Simulation summary

At the CCSD(T)//ωB97X-D3(BJ) level, the gas-phase dissociative ionization e⁻ + tBuOH → OtBu⁺ (rearranged) + H + 2 e⁻ (parent molecule: tert-butanol) shows a thermochemical threshold Eth(0 K) of 10.45 eV.